DFT results

trigonal Ru2CoNi3Al6 [P3m1], neutral Co vacancy defect, 48-atom cell by optB86b-vdW → density of states within about 0.4 eV of the Fermi level 0.481 states/eV per atom
triclinic Ag3AuO6 [P1] by DFT-LDA (remark: doubtful: it includes the strain energy of another functional's geometry) → energy of mixing from Ag2O3 and Au2O3 in the Fdd2 structure -8.416 meV/atom
trigonal Hf2ZrC2N [P-3m1], neutral N-on-C antisite defect, 24-atom cell, from the pure elements by r2SCAN+SOC (remark: doubtful: it includes the strain energy of another functional's geometry) → formation energy -1.71 eV
delafossite LaCuO2 by HSE06 hybrid DFT → theoretical widest gap near the Fermi level 3.868 eV, theoretical gap between filled and empty levels 3.868 eV
trigonal BaIrSbO6 [P312] by r2SCAN meta-GGA → volume 15.6 Å³/atom
NiAs-type AlAs [P63/mmc] by r2SCAN meta-GGA → lattice constant a 3.756 Å, lattice constant c 5.914 Å
triclinic PbFe2P4O14 [P-1], S at the O position (site 1 of 7), 1 in 28 by DFT (PBEsol) (remark: not the ground state) → lattice constant a 4.878 Å, lattice constant b 7.108 Å, lattice constant c 8.090 Å, mean distance from the doped site to its nearest neighbour 2.007 Å, change in volume per atom 4.581 %
triclinic MgBi4O8 [P-1], F at the O position (next to 3 Bi), 1 in 16 by PBEsol+D3(BJ) (remark: doubtful: it includes the strain energy of another functional's geometry) → substitution energy -1.50 eV